First-principles data

bare Cu(111) surface versus a methylated amorphous SiO2 surface used to model SiOCH, with 2.8 Si-CH3 and 1.4 OH per nm², initial uptake of bis(ethylcyclopentadienyl)ruthenium after the inhibitor diethyl sulfide (100 Pa; a full layer wherever it stays), precursor pressure of 10 Pa | transition-state theory on rev-vdW-DF2//r2SCAN+rVV10 (no better than guessing on published processes) (remark: this method missed its lab check on sticking probabilities; first steps on ideal surfaces, not a film's selectivity; one patch of a glass that a learned potential made; the limits are for a further step that takes 1 s or no time; the slab may have a lower form; this approach missed its lab check on selectivity; uptake on Cu(111) is rough; uptake on SiOCH may be too high) | lower limit of log10 of the uptake-rate ratio Cu(111)/SiOCH at 150 °C: 12.1 | lower limit of log10 of the uptake-rate ratio Cu(111)/SiOCH at 250 °C: 11.2 | lower limit of log10 of the uptake-rate ratio Cu(111)/SiOCH at 350 °C: 8.9 | upper limit of the log10 uptake-rate ratio Cu(111)/SiOCH at 150 °C: 17.2 | upper limit of the log10 uptake-rate ratio Cu(111)/SiOCH at 250 °C: 13.0 | upper limit of the log10 uptake-rate ratio Cu(111)/SiOCH at 350 °C: 10.4